Simulation summary

compound, symmetry, case, functional, bulk modulus [GPa]
cubic NaPbMnH₆, F4̄3m, -, BEEF-vdW, 33
orthorhombic Pt₃Co₂, Cmmm, -, PBEsol, 259
tetragonal MgAg₂SnSe₄, I4̄2m, -, PET-OMat-S (machine-learned potential), 44
monoclinic LiCN, Cc, under 0.5 GPa pressure, PBEsol, 28